Calculated properties

crystal, space group, case, method, remark, result
zircon-type hafnium(IV) silicate, -, "v_Si, charge -2, spin 1, about C2 symmetry, nucleus: Hf with 8 O at 1.93 to 2.37 Å, 4.42 Å from the atom with the most spin, mean of 2 alike", DFT-HSE06, this charge is never the stable one; the isotropic part lacks core polarization, isotropic hyperfine coupling constant of ¹⁷⁷Hf 2.97 MHz; dipolar ¹⁷⁷Hf hyperfine coupling constant T (A∥ = a_iso + 2T) 0.37 MHz
isolated sulfur adatom on an unsupported 2H-WSe2 monolayer, -, -, r2SCAN+rVV10+SOC, the same atoms are lower as another defect; such values missed their lab check, "(0/-1) CTL above the VBM 1.77 eV; (0/-1) CTL below the CBM -0.36 eV; Fermi-level position of the 0/-1 charge-state transition, with the vacuum level as zero -3.32 eV"
tantalum disilicide (TaSi2), P6222, "copper diffusing by the vacancy mechanism, on Ta's site, paired with a vacancy of Ta", optB86b-vdW on r2SCAN geometries, not checked against measurements; an upper bound; activation energies built on it missed their lab check, activation energy for migration in three dimensions 5.15 eV; energy of the highest solute–vacancy exchange transition state above the lowest-energy solute–vacancy pair 1.70 eV
Ru(0001) with one hcp-bound O atom per four top-layer Ru atoms (2×2 periodicity), -, "C atom (bonded to 3 H and Si; C-Si 1.86 Å; one of 2 alike) of intact adsorbed SiMe3(NMe2), coverage 0.99 per nm²", r2SCAN+rVV10, -, r(C-H) 1.09 Å; vertical position with respect to the top non-H surface atom prior to adsorption 2.9 Å
near-interface H interstitial at Al2O3 on GaN(0001), -, "5.1 Å into the GaN from interface 2, the N face, (000-1), of GaN against Al2O3, bonded to 1 N at charge +1, bonded to 3 Ga at charge -1", TASK, one site in one model; the same calculation in HSE06 missed its lab check, (+1/-1) charge transition level above the VBM of GaN 2.42 eV
the gas-phase dissociative electron attachment e⁻ + Hf(OtBu)2 → Hf(OtBu) + OtBu⁻, -, -, ωB97M-V//ωB97X-D3(BJ), not checked against measurements, thermodynamic threshold (T = 0 K) 3.52 eV
molybdenum (Mo), Im-3m, "in compression along [110], other stresses relaxed", DFT-r2SCAN, -, relative volume change at 0.8% compressive strain -0.3 %; relative volume change at 2% compressive strain -0.7 %; relative volume change at 4% compressive strain -1.3 %; relative volume change at 6% compressive strain -1.9 %; relative volume change at 8% compressive strain -2.3 %; relative volume change at 10% compressive strain -2.4 %
amorphous oxide with a metal composition of In:Ga:Zn = 2:1:1, -, "O atom (neighbours Zn at 1.92 Å (which has 4 O), Zn at 2.08 Å (4 O), In at 2.14 Å (5 O), In at 2.15 Å (5 O); 3.33 Å from the defect) at an O vacancy (charge +2; the missing O was bonded to 3 In and 1 Zn; nearest metals Zn at 2.1 Å, In at 2.2 Å, In at 2.8 Å, In at 2.9 Å and Ga at 3.1 Å), 1 eV broadening, energy scale calibrated to ZnO's measured peak", r2SCAN with half a core hole, not checked against measurements; a learned potential made the glass; includes a lasting rearrangement of the glass, "O K-edge XAS peak cross-section (1st of 4 peaks) 0.91 Mb; σ_peak (O K-edge, 2nd of 4 peaks) 0.84 Mb; peak absorption cross section σ_peak at the oxygen K edge (3rd peak out of 4) 0.89 Mb; O K-edge absorption cross section at the 4th of 4 peaks 0.51 Mb"
isolated neutral Be–Rh atom pair, -, "lowest electronic state found, relative to the separate atoms", scalar-relativistic LDA, not checked against measurements, V(r = 0.125 Å) 8307.6 eV; V(r = 0.15 Å) 6011.7 eV; V(r = 0.2 Å) 3533.8 eV; V(r = 0.25 Å) 2284.0 eV; V(r = 0.3 Å) 1525.7 eV; V(r = 0.35 Å) 1040.6 eV
w-aluminium nitride, -, "Ge_N, net spin 2 μB at charge +3 and 3 μB at charge +2", HISS, "one charge is never the lowest (negative U); a lower electronic state was found; one vibration describes it poorly; such barriers missed their lab check, and real ones can be far lower", classical barrier for hole capture at charge state +2 (configuration-coordinate diagram) 0.03 eV
amorphous Al2O3 with 7.2 OH/nm², -, "reaction O-H* + MoCp2H2 → O-MoH2(C5H5)* + CpH (MoCp2H2 = bis(cyclopentadienyl)dihydridomolybdenum), 1.11 nm² cell, gas at 10 Pa", transition-state theory on r2SCAN+rVV10, this method missed its lab check on sticking probabilities; one patch of a glass that a learned potential made; the slab has a lower form, "log10 of the net rate per site in s⁻¹ at 150 °C, ignoring competing reactions -7.6; log10 of the net rate per site in s⁻¹ at 250 °C, ignoring competing reactions -6.3; log10 of the net rate per site in s⁻¹ at 350 °C, ignoring competing reactions -5.4; log10 of the net rate per site in s⁻¹ at 450 °C, ignoring competing reactions -4.8"
amorphous indium gallium oxide with an atomic In:Ga ratio of 3:1, -, "O atom (bonded to 3 In and 1 Ga; 3.58 Å from the defect) at interstitial H (charge -1; as H on metal; nearest metals In at 1.8 Å, In at 1.9 Å, Ga at 3.1 Å, In at 3.2 Å and In at 3.4 Å)", HSE06 on r2SCAN geometries, such values missed their lab check; a learned potential made the glass; usually not the lowest form at this charge; includes a lasting rearrangement of the glass, nuclear quadrupole coupling constant C_Q of ¹⁷O -2.75 MHz